{"formula": "HfTaC₂", "sg": "P2/m", "xc": "MACE-MPA-0 (machine-learned potential)", "bulk modulus [GPa]": 335}
{"formula": "BaK₂S₂", "sg": "P-3m1", "xc": "GW (G₀W₀@PBE)", "calculated smallest direct gap [eV]": 4.324}